DFT results

We ran MACE-MPA-0 (machine-learned potential) on La2PdCuSb2O2 in #115 and found that its Hill-averaged shear modulus GH is 29.21 GPa, its Young's modulus E in the Hill approximation is 77.40 GPa, its elastic stiffness coefficient c11 is 112.2 GPa, its elastic stiffness coefficient c12 is 63.68 GPa, its elastic stiffness coefficient c13 is 55.43 GPa and its elastic stiffness coefficient c33 is 94.76 GPa. We ran HSE06 hybrid DFT on Cu7Sn3 in #12 and found that its computed Eg is 0.0 eV. We ran DFT (PBEsol) on Nb4Al2CN in #162 and found that its volume is 14 Å³ per atom. We ran BEEF-vdW on NbC in #187 (-1.6% [0001] uniaxial strain) and found that its average DOS within approximately ±0.2 eV of the Fermi level is 0.845 states/eV per atom, its ⟨vF⟩ is 3.491 10⁵ m/s, its strain energy is 6.108 meV per atom and its applied uniaxial stress (σ > 0 for tension) is -10.19 GPa.